Calculated properties

GGA-PBEsol run on ordered Rb0.25K0.75IBr0.5Cl0.5 (P1) finished: mean atomic volume = 39.2 Å^3/atom